Simulation summary

Within DFT (r2SCAN), a (110)-oriented CsCl-type LuAu surface (5.0 Å film) (remark: doubtful: it includes the strain energy of another functional's geometry) is found to have a γ$_{surf}$ of 1.15 J m⁻².
Within DFT-PBEsol, the (001) surface of ZrPt (Cmcm) (10.7 Å film) is found to have a work function of 4.13 eV.